Computed values

Calculations on IrWO5 [Amm2] with MACE-MPA-0 (machine-learned potential) yield a mean atomic volume of 14 A^3/atom.
With PBE, we obtain for A15 Mo3Ga (+2.4% isotropic strain within the (110) plane) an electronic density of states near the Fermi level (within about 0.2 eV) of 0.471 states/eV per atom.
With LDA, we obtain for Cu1 Ga1 O6 Sn2 [R3] a calculated bandgap energy of 0.0 eV.
With PBE, we obtain for Bi1 Ge1 S4 Sb1 [I-4m2] a unit-cell parameter a of 5.561 angstrom, a c lattice constant of 11.04 angstrom, a crystal density of 5.169 g/cm3 and a mean nearest-neighbour (NN) spacing of 2.721 angstrom.